Computed values

| crystal | space group | method | result |
|---|---|---|---|
| Ti3CS3 | P21/m | r2SCAN | L* value 68; color coordinate a* 1; b* 9; CIE 1976 a,b chroma 9 |
| B₄Ru₄Sc | I4₁/acd, tetragonal | r2SCAN | imaginary part of the interband dielectric function at 0.5 eV 32; imaginary part of the interband dielectric function at 0.75 eV 19; imaginary part of the interband dielectric function at 1 eV 36; imaginary part of the interband dielectric function at 1.25 eV 34; imaginary part of the interband dielectric function at 1.5 eV 31; imaginary part of the interband dielectric function at 2 eV 28 |
| In₈Mg₃Sr₃ | Immm, orthorhombic | r2SCAN | volume per atom 27.4 Å3/atom |
| C₈H₁₈N₂NiS₂ | Pc, monoclinic | r2SCAN+rVV10 | mean Bader effective charge QB of N -1.04 e; mean Bader effective charge QB of H 0.04 e; mean Bader effective charge QB of Ni 0.67 e; mean Bader effective charge QB of C 0.19 e; mean Bader effective charge QB of S -0.42 e |
| BaInGe | P3m1 | r2SCAN | formation enthalpy -0.61 eV per atom |
| Co₂Fe | C2/m, monoclinic | r2SCAN | volume per atom 11.3 Å3/atom |
| HfPd₅Pt₆ | P2/m, monoclinic | r2SCAN | formation enthalpy -0.40 eV per atom |
| Ga₂MgMnO₆ | R3, rhombohedral | r2SCAN+U | mean Bader effective charge QB of Mg 1.76 e; mean Bader effective charge QB of Mn 2.03 e; mean Bader effective charge QB of Ga 2.00 e; mean Bader effective charge QB of O -1.30 e |
| ErLaO₃ | Pnma, orthorhombic | r2SCAN shifted to the HSE06 gap | index of refraction along a at a wavelength of 589 nm 2.01; index of refraction for b-polarized light (589 nm) 1.97; refractive index nc at 589 nm 2.02 |
| Rh₆Sc₅Zr | Cmmm, orthorhombic | r2SCAN | ρ × λ (worst axis) 15.3 ×10⁻¹⁶ Ω m² |
| BaGeSc | P4/nmm, tetragonal | r2SCAN+rVV10 | partial DOS of Ba 5d states at EF per eV and Ba atom 0.50; partial DOS of Sc 3d states at EF per eV and Sc atom 0.52; partial DOS of Ge 4s states at EF per eV and Ge atom 0.005; partial DOS of Ge 4p states at EF per eV and Ge atom 0.055 |
| TiPtBi | R-3m | r2SCAN+rVV10 | L* value 77; color coordinate a* 0.00; b* 1; CIE 1976 a,b chroma 1 |
| Cu₂O₆Pu | P1̄, triclinic | r2SCAN+U+rVV10 | Pu-projected spin moment magnitude from a calculation with spin-orbit coupling 0.95 Bohr magnetons |
| Ir₃SnTe₅ | P2/m, monoclinic | r2SCAN | Fermi-level density of states g(EF) in the presence of SOC 0.43 per eV per atom |
| aluminium orthophosphate (AlPO₄) | P6₃mc, hexagonal | r2SCAN | mh* (ab plane) 2.5 m0; hole mass parallel to the c-axis 2.3 m0 |
| Hf3Ni2Rh2As4 | Pm | r2SCAN | mean atoms-in-molecules (AIM) basin volume for Hf 13.3 Å^3; mean atoms-in-molecules (AIM) basin volume for Ni 12.8 Å^3; mean atoms-in-molecules (AIM) basin volume for Rh 18.3 Å^3; mean atoms-in-molecules (AIM) basin volume for As 19.9 Å^3 |